Computed values

compound, case, theory, remark, result
Ni(CH2CHCH2)Cp adsorbed on Ni/Si-terminated NiSi(010) (axes b < a < c), -, rev-vdW-DF2, -, "shortest Ni(adsorbate)–Ni(surface) bond length 2.39 angstrom; d_min(C–Ni), adsorbate C to surface Ni 2.14 angstrom"
amorphous Ga-Zn oxide (Ga:Zn = 2:1), "Ga atom (bonded to 4 O; 2.92 Å from the defect) at interstitial H (charge -1; as a hydroxyl; nearest metals Zn at 2.2 Å, Zn at 2.5 Å, Ga at 2.5 Å, Ga at 2.7 Å and Ga at 2.7 Å)", r2SCAN, such values missed their lab check; a learned potential made the glass; the structure isn't a minimum in HSE06; metals trap two of the electrons; includes a lasting rearrangement of the glass, NQCC C_Q for Ga-71 4.7 MHz; EFG asymmetry parameter η 0.66
near-interfacial H_i defect in the a-SiO2/single-layer MoS2 heterostructure, "ML MoS2, d = 0.4 Å from interface 1, coordinated by 1 O for q = +1 and by 1 S for q = -1", TASK, one site in one model; the same calculation in HSE06 missed its lab check, energy separation from the monolayer MoS2 VBM up to the (0/-1) transition level 1.68 eV
"Si(100)-(2×1), with one Cl on each dimer atom", "etch step ClF(g) → Cl (on the site's neighbour Si and a further Si) + F (on the site's own Si), with the surface's Si-Si parted, and Si-Cl formed (the first reaction of ClF near the Si-Si dimer bond of (*Si)2(*SiCl)SiCl), 1.18 nm² cell", HSE06-D3(BJ)//r²SCAN+rVV10, "r2SCAN+rVV10 missed its lab check on barriers; a state is metallic, and so sensitive to the k-mesh; another bond may react more easily; its electronic state is in doubt", E_act (adsorbed reactants → TS) 1.12 eV; transition-state energy relative to the separated reactants 0.95 eV; overall activation barrier ΔE‡ (largest uphill difference between any state and a subsequent one) 1.12 eV
the gas-phase reaction Zr(NH2)(OMe)3 → Zr(NH2)(OMe)2 + OMe, -, a collision-limit estimate on PBE0-D3(BJ), not checked against measurements, upper limit of log10 k∞ (k∞ in s⁻¹) at 200 °C -30.7; upper limit of log10 k∞ (k∞ in s⁻¹) at 300 °C -22.1; upper limit of log10 k∞ (k∞ in s⁻¹) at 400 °C -16.0
bare Ru(0001), "C atom (bonded to 3 H and C; one of 4 alike) of intact adsorbed Hf(OEt)4, coverage 0.63 per nm²", PBEsol ΔSCF on r²SCAN+rVV10 geometries, not checked against measurements, "core-level C 1s binding-energy shift (relative to C bonded to 3 H and C in gaseous Hf(OEt)4, after adding the adsorbate-free surface's work function) -0.93 eV"
w-aluminum nitride, "complex of substitutional S on the N site and substitutional Zn on the Al site, charge +1, spin 1/2, about Cs symmetry, nucleus: N with 3 Al at 1.85 to 1.89 Å and 1 Zn at 1.91 Å, 3.36 Å from the atom with the most spin, mean of 2 alike", DD-PBE0 on HSE06 geometries, -, isotropic hyperfine parameter A_iso of ¹⁴N 1.01 MHz; dipolar hyperfine coupling T of ¹⁴N (A∥ = A_iso + 2T) 2.84 MHz; ¹⁴N quadrupole coupling constant e²qQ/h 1.11 MHz; spin-up minus spin-down electron count in the atom's Voronoi cell 0.051 electrons
Al(C2H5)3* → Al(C2H5)2* + C2H5* step on a mixed Al/Co-terminated CoAl(110) slab carrying 4.4 co-adsorbed Cl per nm², A = 0.91 nm², harmonic transition-state theory on rev-vdW-DF2, "this method missed its lab check on clean surfaces' barriers; the saddle has no imaginary mode on a rigid slab; the layer rearranges into a higher form than its reference, and a lower one may exist; may be too fast, as any rise to the separated fragments isn't counted", "log10 of the reactive sticking probability at 300 °C, assuming no blocking by the layer -0.9"
"gallium zinc oxide (amorphous, 1 Ga per 1 Zn)", "O atom (neighbours Ga at 1.83 Å (which has 4 O), Zn at 1.91 Å (4 O), Zn at 1.94 Å (3 O); 3.03 Å from the defect) at an O vacancy (charge 0; the missing O was bonded to 1 Ga and 2 Zn; nearest metals Ga at 1.5 Å, Zn at 1.6 Å, Zn at 1.8 Å, Zn at 2.9 Å and Zn at 3.8 Å)", LAK with a full core hole on r²SCAN geometries, such values missed their lab check; a learned potential made the glass, change in oxygen K-edge X-ray absorption onset energy from that of the same atom without the defect -0.22 eV; E_centroid(with defect) − E_centroid(without defect) for the same atom's O K-edge absorption -0.07 eV
the reaction HfCp(NH)Cl2* → HfCpCl2* + NH* on Hf/N-terminated HfN(100), -, harmonic transition-state theory on RPBE//rev-vdW-DF2, -, "log10 k_fwd (s⁻¹) at 200 °C -4.4; log10 k_fwd (s⁻¹) at 300 °C -1.4; log10 k_fwd (s⁻¹) at 400 °C 0.7; log10 of the site-normalized backward rate constant in s⁻¹ at unit coverages, 300 °C 6.7"
"indium zinc oxide (amorphous, 1 In per 3 Zn)", "O atom (bonded to 1 In and 3 Zn; 3.42 Å from the defect) at interstitial H (charge -1; as a hydroxyl; nearest metals In at 2.5 Å, Zn at 2.5 Å, Zn at 2.6 Å, Zn at 2.6 Å and Zn at 2.7 Å)", LAK on r²SCAN geometries, "such values missed their lab check; a learned potential made the glass; it may ionize in a larger cell; metals trap two of the electrons, and in HSE06 such forms are almost never as stable as charge +1; includes a lasting rearrangement of the glass; the sign means little, as η is near 1", ¹⁷O quadrupolar coupling constant C_Q -2.58 MHz
reaction Rh(CH2CHCH2)(CO)2(g) + 17/6 O3(g) → Rh(s) + 3 CO2(g) + 2 CO(g) + 5/2 H2O(g), -, optB88-vdW//rev-vdW-DF2, "this method missed its lab check, putting depositions too far uphill", electronic energy of reaction -20.70 eV; reaction free energy at 200 °C with each gas at 1 bar -22.95 eV; reaction free energy at 300 °C with each gas at 1 bar -23.43 eV; reaction free energy at 400 °C with each gas at 1 bar -23.90 eV
substitutional C on an O site with added H near the amorphous HfO2/amorphous InGaZn4O7 interface, at a depth of 0.2 Å in amorphous HfO2 from interface 1, HSE06, one site in one model; the passivant doesn't stay bonded at the defect, total spin magnetization in charge state +1 0.00 μ_B
bare Au(111), "ordered monolayer of the phosphonic acid C12H24F3O3P (R-PO(OH)2 → RPO3H* + ½ H2, R = 12,12,12-trifluorododecyl), 4.58 molecules per nm², 1 per cell", rev-vdW-DF2, this kind of calculation missed its lab check; such tilts were far too large; without the herringbone reconstruction, chain tilt with respect to the substrate normal 37 deg
a single Al adatom on Cu(100) under 1.5% of biaxial tension, -, transition-state theory on PBEsol with r²SCAN+rVV10's prefactor, not checked against measurements, per-path rate constant for hopping in the lowest-barrier direction at 25 °C 2200 s⁻¹; per-path rate constant for hopping in the lowest-barrier direction at 100 °C 180000 s⁻¹; per-path rate constant for hopping in the lowest-barrier direction at 250 °C 2.6e+07 s⁻¹; per-path rate constant for hopping in the lowest-barrier direction at 400 °C 4.1e+08 s⁻¹
dissociation of adsorbed SiClCH3 into SiCH3* and Cl* on Si-terminated Mo5Si3(110), -, RPBE//rev-vdW-DF2, -, barrier height from the adsorbed reactant to the transition state 0.83 eV